We ran GGA-PBEsol on the monoclinic Sb2AsS2 (110) surface in C2/m (slab thickness = 7.3 Å) and found that its electron affinity (EA) is 4.23 eV.

We ran PBEsol+D3(BJ) on the alpha-MgH2 (001) surface in P42/mnm (slab thickness = 18.0 Å) and found that its electron affinity (EA) is 2.10 eV.